Computed values

Compound  Case  Theory  Remark  Result
hydroxylated m-HfO2(-111) with 2.3 terminal and 2.3 bridging OH groups per nm²  band of the bend of OH bonded to two Hf (the lower in wavenumber of 2 such; 2 modes per cell) at the reacting site before the step O-H* + MoF6 → O-MoF5* + HF, cell covering 1.3 square nanometres  r2SCAN+rVV10  such values missed their lab check in r2SCAN+rVV10; other bonds also changed, which the equation doesn't show  lowest harmonic normal-mode frequency within the band 925 1/cm; ν̃_harm of the band's highest-wavenumber component 946 1/cm
bare (10-10) β-Si3N4  surface Si atom (bonded to 3 N, and to Cl of the adsorbate; 0.4 Å above the adsorbate-free surface's top heavy atom) beside reacted SiH2Cl2 (split into ClH2Si (on N) and Cl (on Si)), adsorbed at a surface density of 0.76 × 10¹⁴ per cm²  r2SCAN ΔSCF on r2SCAN+rVV10 geometries  its lab check passed, but had no case like this; other products may be lower  Si 2p3/2 core ionization energy (relative to the vacuum level of the surface with no adsorbate, calibrated using one experimental peak) 108.10 eV; XPS chemical shift of Si 2p3/2 from the substrate component 0.71 eV; Si 2p3/2 BE shift from the substrate line (initial-state part only) 0.60 eV; final-state component of the Si 2p3/2 CLS (referenced to the substrate line) 0.11 eV